[strained cells' levels (r2SCAN, without spin-orbit coupling)] Bi2CuSe3Cl (C2/m), temperature: 900, bands: hse06, carriers: electrons, doping: 19: electrons' deformation potential = 2.3 eV
[r²SCAN] CaCo2Ge2 (I4/mmm): net moment = 0.00 μB per atom
[r²SCAN] La4Cu5Sb8 (P4mm): theoretical band gap = 0.00 eV
[r2SCAN+rVV10] LiAsF6·3H2O (P63mc): volume = 9.2 Å³ per atom
[r²SCAN] Ta5W2 (I4/mmm): density = 17.40 g/cm³, energy above competing phases = 10 meV/atom, cohesive energy = 8.02 eV/atom, states at Fermi level = 0.97 per eV per atom
[r²SCAN] CaAg4Al8 (I4/mmm): bulk modulus = 90 GPa
[r²SCAN] Sc3Sb2As (Immm): shear modulus = 46 GPa, Young's modulus = 114 GPa
[r2SCAN+rVV10] 1T-ZrTe2 (0001): surface energy = 0.18 J/m²
[r²SCAN] Mg2TaN3 (100) (Cmc2_1): surface energy = 1.33 J/m²
[r2SCAN+rVV10] Ba3CdGa (Cmcm): net moment = 0.00 μB per atom
[Slack's formula on r2SCAN+rVV10's elastic constants] BeCdGe2P4 (I-4): lattice thermal conductivity at 300 K by Slack's formula = 12.7 W/(m K)
[HSE] Ho5CuS4 (I4/m), temperature: 300: share of the heat-carrying phonons' scattering that is by four-phonon collisions at 300 K by the Boltzmann equation in HSE06 = 20.0 %, free path beyond which half of the heat is carried at 300 K by the Boltzmann equation in HSE06 = 139.7 nm
[r²SCAN] Sc5ZrCo4 (P4/mmm): bulk modulus = 86 GPa
[r2SCAN+U] SrCu3Sn4O12 (Im-3): shear modulus = 99 GPa, Young's modulus = 254 GPa
[r²SCAN] PaCF (R-3m): shear modulus = 72 GPa, Young's modulus = 187 GPa
[strained cells' levels (r2SCAN, without spin-orbit coupling)] BiZnO3 (R3): holes' deformation potential = 1.6 eV
[r²SCAN] NpBi3 (I4/mmm): net moment = 0.00 μB per atom
[r2SCAN+rVV10] In5Bi3 (110) (I4/mcm): work function = 4.01 eV
[r²SCAN] Y2CTe (R-3m): energy of formation = -1.09 eV per atom
[GGA-PBEsol] CaCu6Ge2 (P4/mmm), wavelength: 555, thickness: 200: yellowness b* = 4, chroma C* = 4, share of sunlight that a flat surface absorbs = 33 %, transmittance of daylight through a film 200 nm thick = 0.00 %, width of the hyperbolic range of photon energy = 0.00 eV, contrast of the reflectance between polarisations at 555 nm = 12 points
[r2SCAN+U] monoclinic MnGeO3: theoretical band gap = 1.64 eV
[r2SCAN's bands fitted to HSE06's (with spin-orbit coupling)] CaGa2N2 (R-3m): band gap of the bands used, in HSE06 with spin-orbit coupling = 2.35 eV
[r²SCAN] Ti4CN3 (R-3m): spin polarisation of the current, negative for the minority spin = 0.00 %, lowest plasma frequency of any direction = 5.54 eV, highest plasma frequency of any direction = 6.54 eV, resistivity times mean free path = 8.4 10⁻¹⁶ Ω m², resistivity times mean free path, along the best axis = 7.7 10⁻¹⁶ Ω m², resistivity times mean free path, along the worst axis = 10.3 10⁻¹⁶ Ω m²
[r²SCAN] Sr2Ni10H (Cmmm): largest atomic moment = 0.62 μB, magnetisation = 0.31 T, size of the spin polarisation at Fermi level = 62 %, lead of parallel spins over the best other order = 10 meV per magnetic atom
[DFT (r2SCAN)] inverse trirutile Cr2WO6, start: r²SCAN: band gap of the r2SCAN run from which G0W0 starts = 1.22 eV
[r²SCAN] HfZr2C2 (Fddd): bulk modulus = 168 GPa
[the Boltzmann equation for a metal (r2SCAN, scaled by Ziman's formula, with PBEsol's spin-orbit correction)] Re2N (P6_3/mmc): phonon-limited resistivity at 77 K by Ziman's formula in r2SCAN, with any correction for spin-orbit coupling = 3.08 μΩ cm
[HSE] Ba3MoN4 (Pbca): theoretical least direct gap = 2.81 eV, density = 5.44 g/cm³, energy above competing phases = -62 meV/atom
[HSE] Mn2SiO4 (Pnma): theoretical least direct gap = 3.80 eV
[r2SCAN+U with independent particles and r2SCAN+U's gap] Gd3CuO6 (P-1): spread of the onset of absorption between polarisations = 0.11 eV, electronic permittivity by independent particles = 6.18, absorption coefficient at 589 nm = 18.77 per μm, limiting solar efficiency of a film 50 nm thick = 12.7 %
[r²SCAN] Co2B (I4/mcm): energy of formation = -0.18 eV per atom
[HSE] pyrochlore Bi2Sn2O7 (Fd-3m): electronic permittivity = 5.09, lowest optical vibration at Γ = -84 cm⁻¹, highest vibration at Γ, with the longitudinal shift = 726 cm⁻¹